Compound, Case, Theory, Remark, Result
amorphous InGaZnO4 quenched at 3 K/ps, "Ga atom (bonded to 5 O; 3.42 Å from the defect) at an O vacancy (charge +2; the missing O was bonded to 3 In and 1 Zn; nearest metals In at 2.2 Å, In at 2.3 Å, In at 2.6 Å, Zn at 2.7 Å and Ga at 3.1 Å)", HSE06 on r²SCAN geometries, "such values missed their lab check; a learned potential made the glass; the sign means little, as η is near 1", NQCC C_Q for Ga-71 22.6 MHz
amorphous oxide with a metal composition of In:Ga:Zn = 2:1:1, "Ga atom (bonded to 4 O; 3.76 Å from the defect) at interstitial H (charge -1; as H on metal; nearest metals Zn at 1.6 Å, In at 1.8 Å, In at 3.2 Å, In at 3.4 Å and Ga at 3.5 Å)", LAK on r²SCAN geometries, such values missed their lab check; a learned potential made the glass; usually not the lowest form at this charge; includes a lasting rearrangement of the glass, NQCC C_Q for Ga-71 -7.9 MHz
amorphous Ga2O3, "Ga atom (bonded to 5 O; 3.41 Å from the defect) at interstitial H (charge -1; as H on metal; nearest metals Ga at 1.5 Å, Ga at 2.9 Å, Ga at 2.9 Å, Ga at 3.0 Å and Ga at 3.3 Å)", DFT (r2SCAN), such values missed their lab check; a learned potential made the glass; usually not the lowest form at this charge, NQCC C_Q for Ga-71 12.9 MHz; quadrupolar asymmetry 0.69
amorphous In-Ga-Zn oxide (In:Ga:Zn = 1:3:2), "Ga atom (bonded to 4 O; to 5 O without the defect; 2.42 Å from the defect) at an O vacancy holding one H (charge -1; as H on metal; the missing O was bonded to 1 In and 3 Ga; nearest metals Ga at 1.8 Å, Ga at 2.2 Å, In at 2.2 Å, Ga at 2.4 Å and Ga at 3.0 Å)", DFT (r2SCAN), "such values missed their lab check; a learned potential made the glass; metals trap two of the electrons, and in HSE06 such forms are almost never as stable as charge +1; includes a lasting rearrangement of the glass; the sign means little, as η is near 1", NQCC C_Q for Ga-71 14.0 MHz; quadrupolar asymmetry 0.91
amorphous oxide with a metal composition of In:Ga:Zn = 1:2:1, "Ga atom (bonded to 4 O at 1.83 to 1.86 Å), defect-free, melt-quenched sample 3", DFT (r2SCAN), such values missed their lab check; a learned potential made the glass, NQCC C_Q for Ga-71 10.1 MHz; quadrupolar asymmetry 0.32